Simulation summary

SiSn [Cm], -1% biaxial strain in the (001) plane; DFT (PBEsol); longest Sn bond length in the first coordination shell 2.788 Å; strain perpendicular to the (001) plane 0.833 %
HfS<sub>8</sub>Sn<sub>3</sub> [P2/m], under biaxial strain of -0.5% in the (001) plane; PBE+D3(BJ); longest Sn bond length in the first coordination shell 2.618 Å; strain perpendicular to the (001) plane 0.347 %
ordered TiSnS<sub>2.5</sub>Se<sub>1.5</sub> [Pm], -1.6% [100] uniaxial strain; r2SCAN+D3(BJ); longest Sn bond length in the first coordination shell 2.656 Å; mean transverse normal strain 0.524 %
AuPdSn<sub>8</sub> [C222], under biaxial strain of +1.6% in the (010) plane; DFT (PBEsol); longest Sn bond length in the first coordination shell 3.051 Å; strain perpendicular to the (010) plane -1.463 %
AgCu<sub>2</sub>Ni<sub>3</sub>Sn<sub>2</sub> [Cmmm], under biaxial strain of +1.6% in the (100) plane; DFT (PBE); longest Sn bond length in the first coordination shell 2.919 Å; strain perpendicular to the (100) plane -2.076 %
ordered Sn<sub>1.5</sub>Ge<sub>1.5</sub>N<sub>4</sub> [Pm], under biaxial strain of +2% in the (001) plane; DFT (PBEsol); longest Sn bond length in the first coordination shell 2.078 Å; strain perpendicular to the (001) plane -1.574 %
Ag<sub>5</sub>Sn<sub>2</sub>Zr [Pmm2], under biaxial strain of +2% in the (100) plane; DFT (r2SCAN); longest Sn bond length in the first coordination shell 3.482 Å; strain perpendicular to the (100) plane -1.722 %
AgCuAu2Sn2 [Immm], +1% biaxial strain in the (010) plane; DFT (PBE); longest Sn bond length in the first coordination shell 3.117 Å; strain perpendicular to the (010) plane -1.354 %
ordered Sn<sub>0.5</sub>Ge<sub>0.5</sub>Si<sub>2</sub>N<sub>4</sub> [Pm], +1.2% [100] uniaxial strain; DFT (PBE); longest Sn bond length in the first coordination shell 2.038 Å; mean transverse normal strain -0.297 %
Pt3Zn3Sn2 [Pmm2]; DFT (r2SCAN); longest Sn bond length in the first coordination shell 2.994 Å
Au<sub>10</sub>BiSn [C2], +0.8% [100] uniaxial strain; DFT (PBE); longest Sn bond length in the first coordination shell 3.047 Å; mean transverse normal strain -0.366 %
In<sub>6</sub>Sn [C2/m], under biaxial strain of -0.75% in the (001) plane; DFT (PBEsol); longest Sn bond length in the first coordination shell 3.427 Å; strain perpendicular to the (001) plane 0.509 %